Calculations on the hafnium–carbon complex (Hf$_\text{Zr}$–C$_\text{O}$) in m-ZrO$_{2}$ (charge +4, at a 3-fold site of O, C1 symmetry) with RPBE at r²SCAN's lattice (remark: the structure may be metastable in r2SCAN) yield a mean distance from C to 2 O neighbours (for the defect's C) of 1.322 Å.
With HSE06 on r²SCAN geometries, we obtain for an O atom (bonded to 4 In; 3.16 Å from the defect) at interstitial H (charge -1; as H on metal; nearest metals In at 1.9 Å, In at 2.0 Å, In at 2.2 Å, In at 3.0 Å and Zn at 3.3 Å) in amorphous In-Zn oxide (In:Zn = 2:1) (remark: such values missed their lab check; a learned potential made the glass; usually not the lowest form at this charge; includes a lasting rearrangement of the glass) a quadrupole coupling C_Q of ¹⁷O of 3.59 MHz.
With r²SCAN, we obtain for an O atom (bonded to 1 In and 3 Zn at 1.96 to 2.23 Å) in amorphous indium zinc oxide with an atomic In:Zn ratio of 1:2 (defect-free, quenched sample 5) (remark: such values missed their lab check; a learned potential made the glass) a quadrupole coupling C_Q of ¹⁷O of 3.79 MHz and a field-gradient asymmetry η of 0.18.
With RPBE on r²SCAN geometries, we obtain for dissolved Cd in RuSi (space group Pm-3m) (rich limits set by the pure elements or spontaneous vacancies, ignoring other compounds) (remark: the same calculation in r2SCAN missed its lab check; may not be converged with the cell's size; this route is in doubt) an equilibrium activation energy of diffusion by Ru vacancies, from its most stable site (Ru-rich) of 6.38 eV, an equilibrium activation energy of diffusion by Si vacancies, from its most stable site (Ru-rich) of 2.02 eV, an equilibrium activation energy of diffusion by Ru vacancies, from its most stable site (Si-rich) of 4.97 eV and an equilibrium activation energy of diffusion by Si vacancies, from its most stable site (Si-rich) of 2.49 eV.
With DD-PBE0 on HSE06 geometries, we obtain for a beryllium-for-boron substitution (Be$_\text{B}$) in h-BN (space group P6$_{3}$/mmc) (at the measured lattice, charge 0, spin 1/2, about C2v symmetry, nucleus: N with 3 B at 1.44 to 1.47 Å, 4.45 Å from the atom with the most spin) an isotropic ¹⁴N hyperfine coupling a of 2.60 MHz, an axial ¹⁴N hyperfine coupling b (A∥ = a + 2b) of 2.94 MHz and a net spin on the atom (in its Voronoi cell) of 0.056 electrons.
With RPBE//r²SCAN+rVV10, we obtain for the reaction O-H* + O-Zr(NMe2)3* → (O)2Zr(NMe2)2* + HNMe2 (later ligand exchange; following O-H* + Zr(NMe2)4 → O-Zr(NMe2)3* + HNMe2; the grafted Zr is bonded to two O and one OH of the surface) on amorphous Ta$_{2}$O$_{5}$ with a surface OH concentration of 4.7 per nm² (1.27 nm² cell) (remark: not checked against measurements; one patch of a glass that a learned potential made; the proton has already passed before the step; the starting fragment isn't quite the equation's) a reaction energy (to the separated products) of -0.53 eV, a reaction energy (to the adsorbed products, before desorption) of -0.30 eV and a desorption energy of the gaseous product of -0.23 eV.
Calculations on an interstitial C defect in the near-interface region of a SiO$_{2}$/4H-SiC(1$\bar{1}$00) stack (6.2 Å into the 4H-SiC from interface 2, bonded to 1 C + 2 Si at charge +2, bonded to 4 Si at charge -2) with HSE06 (remark: one site in one model; its depth differs with its charge) yield a net spin moment (charge state -1) of 1 μB, a length of the C atom's shortest bond, to C (charge state -1) of 1.434 Å, an intrinsic atomic orbital (IAO) charge of the C atom (charge state -1) of -0.80 e and a largest Hirshfeld spin of one atom, on C (charge state -1) of 0.29 μB.
With harmonic transition-state theory on RPBE//rev-vdW-DF2, we obtain for CH$_{3}$OH(ads) → CH$_{2}$OH(ads) + H(ads) on Rh(111) at a F precoverage of 11.9 nm⁻² (1.01 nm² cell) (remark: the barrier may be too high, as the path starts above the reactants' lowest state; any barrier to entering the layer is left out; only an estimate, as no saddle converged) a log10 of the reaction probability per collision from the gas (300 °C, if the layer doesn't block it) of -17.4.
Calculations on an ordered monolayer of the carboxylic acid C7H5F9O2 (R-COOH → RCOO* + ½ H2, R = 1H,1H,2H,2H-perfluorohexyl) on bare TiN(100) (3.2 molecules per nm², 2 per cell) with r²SCAN+rVV10 on rev-vdW-DF2 geometries (remark: not checked against measurements) yield a reaction energy per molecule (from the uncoated surface and the gas, negative if favourable) of -3.01 eV and a work function of the uncoated surface of 2.79 eV.
Calculations on an O atom (bonded to 2 Ga and 1 Zn; 2.56 Å from the defect) at interstitial H (charge -1; as H on metal; nearest metals Ga at 1.5 Å, Ga at 2.5 Å, Ga at 2.8 Å, Ga at 2.9 Å and Ga at 2.9 Å) in amorphous gallium zinc oxide with an atomic Ga:Zn ratio of 5:1 with HSE06 on r²SCAN geometries (remark: such values missed their lab check; a learned potential made the glass; usually not the lowest form at this charge; includes a lasting rearrangement of the glass; the sign means little, as η is near 1) yield a quadrupole coupling C_Q of ¹⁷O of -5.09 MHz.
Calculations on missing N atom near the interface of amorphous Al$_{2}$O$_{3}$ with amorphous Si$_{3}$N$_{4}$ (3.1 Å into the amorphous Si3N4 from interface 2, at a site bonded to 3 Si) with TASK (remark: one site in one model; a metastable level in HSE06; not converged with the cell's size; the same calculation in HSE06 missed its lab check) yield a transition level above valence band of amorphous Si3N4 (+1/0) of 2.85 eV.
Calculations on CCHCHCHCO(ads) → CHCHCHC(ads) + CO(ads) on Pt(111) with RPBE//rev-vdW-DF2 (remark: not checked against measurements) yield a reaction energy (each species adsorbed separately) of -0.60 eV.
Calculations on the band of the bend of OH bonded to Ga and In (the higher in wavenumber of 2 such; one mode per cell) at the reacting site before the step O-GaMe2* + H2O → O-GaMe(OH)* + CH4 (earlier: GaMe3 binds at O-H and loses Me as CH4) on amorphous InGaZnO$_{4}$ surface with 6.9 OH groups per nm² (1.2 nm² cell) with rev-vdW-DF2 (remark: not checked against measurements; one small patch, and a learned potential made the glass) yield an infrared intensity (per cell, field normal to the surface) of 7.8 km/mol.
With RPBE at r²SCAN's lattice, we obtain for the silicon–aluminum complex (Si$_\text{Y}$–Al$_\text{Y}$) in cubic Y$_{2}$O$_{3}$ (charge +1, C1 symmetry, local vibrational mode: the 3rd highest of 5, mainly a stretch of O-Si) (remark: its lab check passed, but had no case like this) a harmonic wavenumber of 746 cm-1.
Calculations on a free-standing TiO$_{2}$(100) thin film (rutile, P42/mnm, 6 cation layers) (2×2 cell, with 1 × (3 O replaced by 2 N) on each face per 54 Å² cell) with one-shot HSE06 on r²SCAN+rVV10 orbitals and geometries (remark: not checked against measurements; one-shot gaps come out too wide in this compound; the k-mesh can miss a band edge) yield an electron affinity (from the bulk band edge, face with the higher vacuum level) of 4.27 eV and an electron affinity (from the bulk band edge, face with the lower vacuum level) of 4.22 eV.
Calculations on the gas-phase ion-pair formation e⁻ + Sn(NMe2)2 → Sn(NMe2)⁻ + NMe2⁺ (rearranged) + e⁻ with PBE0-D3(BJ)//ωB97X-D3(BJ) (remark: not checked against measurements) yield a thermochemical threshold energy at 0 K of 7.59 eV.
With r²SCAN+rVV10, we obtain for polar orthorhombic (Pca21) HfO$_{2}$ with La on 3.12% of the cation sites and V on 3.12% of the cation sites (stress-free, one quasi-random Hf30LaVO64 cell, single domain, axis 1 the long one and 3 along the polarization as counted from fluorite) (remark: not checked against measurements) an elastic constant C44 of 89 GPa, an elastic constant C55 of 81 GPa and an elastic constant C66 of 122 GPa.
With r²SCAN+rVV10, we obtain for the reaction O-GaEt2* + O3 → O-GaEt(CH2CH2-OOOH)* (oxidant's insertion; following O-H* + GaEt3 → O-GaEt2* + C2H6; the grafted Ga is bonded to one O and one OH of the surface) on hydroxylated α-cristobalite SiO$_{2}$(101) with 4.9 single silanols per nm² (1.63 nm² cell) (remark: not checked against measurements) a reaction energy (from the separated reactants to the product) of -2.23 eV and a reaction energy (from the separated reactants to the product, at the best site found) of -2.52 eV.
With ωB97X-D3(BJ), we obtain for the product complex of the gas-phase protolysis MgCp2 + HI → MgCpI + CpH (singlet) a Mg-C distance (bond that the reaction breaks) of 2.64 Å, a Mg-C Mayer bond order (bond that the reaction breaks) of 0.27, a H-I distance (bond that the reaction breaks) of 3.13 Å, a H-I Mayer bond order (bond that the reaction breaks) of 0.00, a Mg-I distance (bond that the reaction forms) of 2.57 Å and a Mg-I Mayer bond order (bond that the reaction forms) of 0.90.
Calculations on the reaction Y(acac)* + F* + Hacac(g) → Y(acac)2* + HF(g) at the added Y atom (originally bonded to 6 F) on YF$_{3}$(010) with one added YF$_{3}$ unit (1.66 nm² cell) with r²SCAN+rVV10 (remark: not checked against measurements) yield a reaction energy of the ligand's uptake of 0.01 eV.
Calculations on the reaction Si2H6* + F* → SiH3SiH2* + HF* on Si-terminated IrSi(011) (axes b < a < c) precovered with 5.1 F per nm² (1.57 nm² cell) with RPBE//rev-vdW-DF2 (remark: a bond is so stretched that an adsorbate may be little more than its pieces; the barrier may be too high, as the path starts above the reactants' lowest state; the saddle has no imaginary mode on a rigid slab; DFT didn't follow the whole path) yield a reverse activation barrier from the separately adsorbed products of 2.20 eV.
With LAK on r²SCAN geometries, we obtain for an O atom (neighbours Zn at 1.92 Å (which has 3 O), Zn at 1.95 Å (4 O), Zn at 1.97 Å (4 O), Zn at 2.10 Å (4 O); 2.84 Å from the defect) at an O vacancy holding one H (charge 0; as H on metal; the missing O was bonded to 4 Zn; nearest metals Zn at 1.5 Å, Zn at 1.6 Å, Zn at 1.8 Å, Zn at 2.4 Å and Zn at 3.5 Å) in amorphous gallium zinc oxide with an atomic Ga:Zn ratio of 1:2 (remark: a learned potential made the glass; this form is never the stable one in HSE06) a net s spin on the atom (in its PAW sphere) of 0.005 electrons and a net p spin on the atom (in its PAW sphere) of 0.058 electrons.
With r²SCAN-D4/SMD//B3LYP-D4 with 12 explicit outer waters, we obtain for the aqueous equilibrium [Bi(C2H3O2)(H2O)6]²⁺ ⇌ [Bi(C2H3O2)(OH)(H2O)4]⁺ + H2O + H⁺ (ligand, in any protonation state: acetate) (remark: the same calculation in ωB97M-V/SMD missed its lab check; the method's mean absolute error on like measurements is 2.6 log units; a structure keeps a stray imaginary mode) a pKa at 25 °C of 0.5.
Calculations on a Ga atom (with a share of the trapped electrons; neighbours O at 1.90, 1.90, 2.23 and 2.30 Å; nearest metal Ga at 2.62 Å; 1.48 Å from the defect) at an O vacancy (charge 0; the missing O was bonded to 2 Ga and 1 Zn; nearest metals Ga at 1.5 Å, Ga at 1.5 Å, Zn at 2.3 Å, Ga at 2.9 Å and Ga at 3.3 Å) in amorphous Ga-Zn oxide (Ga:Zn = 2:1) with r²SCAN (remark: such values missed their lab check; a learned potential made the glass; the sign means little, as η is near 1) yield a quadrupole coupling C_Q of ⁷¹Ga of 25.6 MHz and a field-gradient asymmetry η of 0.87.
Calculations on a single W adatom on Cu(111) with Sb in a quarter of its top layer with RPBE (remark: not checked against measurements; the adatom is metastable, as it's lower once it enters or rearranges the surface; functionals disagree on its spin; the added element's arrangement is assumed) yield a hopping diffusion barrier in the easiest direction of 0.529 eV and a barrier for exchange with a surface atom of 0.720 eV.
Calculations on an O vacancy near the interface of Al2SiO5 on GaN(0001) (1.1 Å into the amorphous Al2SiO5 from interface 2, the N face, (000-1), of GaN against Al2SiO5, at a site bonded to 2 Al + 1 Si) with HSE06 (remark: one site in one model; a metastable level; a lower structure may be missing; this method missed its lab check) yield a transition level above valence band of GaN (+2/+1) of 3.07 eV, a transition level below conduction band of GaN (+2/+1) of 0.14 eV, a transition level above valence band of amorphous Al2SiO5 (+2/+1) of 4.00 eV and a transition level below conduction band of amorphous Al2SiO5 (+2/+1) of 1.71 eV.
With rev-vdW-DF2, we obtain for the elementary step HCOOH* → HCOO* + H* on Ir(111) precovered with 1.9 cyclopentadienyl groups per nm² (1.61 nm² cell) (remark: this method missed its lab check on clean surfaces' barriers; the layer has a lower arrangement that the search missed) an activation barrier from the adsorbed reactant of 0.15 eV and a reverse activation barrier from the separately adsorbed products of 0.90 eV.
With RPBE on rescaled r²SCAN geometries, we obtain for the V_W–N complex in W$_{2}$C (space group P$\bar{3}$1m) (N next to 5 W and 2 C) (remark: not checked against measurements; the lowest interstitial has a host atom off its site, which may take a high barrier to reach; in the undisturbed crystal it would dissolve less, bind to vacancies more strongly and perhaps move faster) a binding energy of interstitial N to the vacancy (positive if they attract, without zero-point energy) of 0.98 eV and a binding energy of interstitial N to the vacancy (positive if they attract, with zero-point energy from r2SCAN) of 0.97 eV.
With r²SCAN+rVV10, we obtain for a gain peak (mostly the symmetric N-H stretch of weakly hydrogen-bonded NH2 bonded to Si) in the infrared difference spectrum (after less before, reacting groups only, field normal to the surface, 20 cm-1 line width) of the step N-H* + HfCl4 → N-HfCl3* + HCl on a-Si$_{3}$N$_{4}$ surface (4.3 NH$_{2}$ nm⁻², 4.3 NH nm⁻²) (1.2 nm² cell) (remark: such values missed their lab check in r2SCAN+rVV10; one small patch, and a learned potential made the glass; the product may have lower forms) a harmonic wavenumber of 3446 cm-1.
Calculations on the aqueous cleavage of the Si-Si bond of SiH2-SiH2 in the ring SiH2(SiH2)5 (a cluster model of amorphous silicon) by HF2⁻ (3 further explicit waters, etchant at 1 mol/L, associative path) with ωB97M-V/SMD//B3LYP-D4 (remark: this method missed its lab check) yield a Gibbs energy barrier at 25 °C (largest rise from the reactants or any minimum reached first) of 101.8 kJ/mol, a log10 of the Eyring rate per bond in s⁻¹ (25 °C, 1 mol/L of etchant) of -5.0 and a log10 of the second-order Eyring rate constant per bond in L mol⁻¹ s⁻¹ (25 °C, dilute limit) of -5.0.
With harmonic transition-state theory on rev-vdW-DF2, we obtain for the reaction AlH(EtCp)* → AlH* + (EtCp)* on Al-terminated NiAl(100) (remark: this method missed its lab check on barriers; the barrier may be far too high, as the path may not begin at the reactant's lowest pose; no saddle, as the path falls straight to the products) a log10 of the backward rate constant in s⁻¹ (300 °C, per site at unit coverages) of 0.8.
Calculations on the reaction HfCp(NH)* → Hf(NH)* + (Cp)* on Hf/N-terminated HfN(100) with optB88-vdW//rev-vdW-DF2 (remark: the same calculation in rev-vdW-DF2 missed its lab check) yield an activation barrier from the adsorbed reactant of 1.50 eV.